Task: estimate the DFT (PBE) result for Bi substituting for Ti (site 1 of 2) in HfTi2NbN4 (P3m1) (1 in 8).
Answer: substitution energy 8.10 eV